Computed values

r2SCAN+rVV10 predicts that monoclinic Ca4SnBi2 [C2/m, No. 12] has an interband ε2 (3 eV) of 12 and an interband ε2 (5 eV) of 6.0.
r²SCAN gives Ti5Au2Si2 [Cmce] an interband ε2 (3 eV) of 11 and an interband ε2 (5 eV) of 9.3.
r²SCAN predicts that orthorhombic Ca3Ag4Si4 [Immm, No. 71] has an interband ε2 (3 eV) of 7.3 and an interband ε2 (5 eV) of 7.4.
r2SCAN+U predicts that cubic SrFeO3 has an interband ε2 (3 eV) of 10 and an interband ε2 (5 eV) of 0.86.
r²SCAN predicts that tetragonal Ti2PdPt9 [P4/mmm, No. 123] has an interband ε2 (3 eV) of 21 and an interband ε2 (5 eV) of 5.5.
r²SCAN gives Ba2Pd3AgGe4 [P-4m2] an interband ε2 (0.5 eV) of 66, an interband ε2 (0.75 eV) of 46, an interband ε2 (1 eV) of 32, an interband ε2 (1.25 eV) of 21, an interband ε2 (1.5 eV) of 22 and an interband ε2 (2 eV) of 11.
r2SCAN+rVV10 predicts that trigonal Sn2Se3 [P-3m1, No. 164] has an interband ε2 (3 eV) of 12 and an interband ε2 (5 eV) of 10.
r²SCAN predicts that tetragonal Mg2Ga2Sn [P4/mbm, No. 127] has an interband ε2 (3 eV) of 6.9 and an interband ε2 (5 eV) of 2.6.